Simulation summary

According to r²SCAN+rVV10, VIr2Rh in P4/mmm (remark: doubtful: it includes the strain energy of another functional's geometry) has a ΔH_mix relative to VIr3 (Pm-3m) and VRh3 (Pm-3m) of -8.797 meV/atom.